When largely disordered BaOs on amorphous Al2O3 with 2 O/nm² between them is calculated with r2SCAN with HSE06 band edges (remark: a learned potential made the glass; doubtful), the ΦBp is 5.274 eV.
We ran r2SCAN with hybrid band edges on amorphous B0.8Ca0.2O1.4 on 4H-SiC (remark: a learned potential made the glass) and found that its ΔEv (4H-SiC relative to B0.8Ca0.2O1.4) is 2.661 eV.
When the a-HfO2–V3Ru interface is calculated with r2SCAN with HSE06 band edges (remark: a learned potential made the glass; doubtful), the ΦBp is 4.099 eV.
We ran r2SCAN with HSE06 band edges on crystalline Pt3Ti on amorphous HfSiO4 with 4.5 O/nm² between them (remark: a learned potential made the glass; doubtful) and found that its ΦBp is 3.235 eV.